Within r²SCAN, monoclinic Mg$_3$CrHf$_2$N$_6$ (space group C2/m, no. 12) is found to have a slope of ln(magnetic moment) vs. ln(volume) of 1.11 and a bulk modulus (K) of 197 GPa. tetragonal ZrNbNi$_2$Ge$_4$ (space group P4mm, no. 99) was studied in r²SCAN, where its slope of ln(magnetic moment) vs. ln(volume) equals 0.76 and its bulk modulus (K) equals 146 GPa.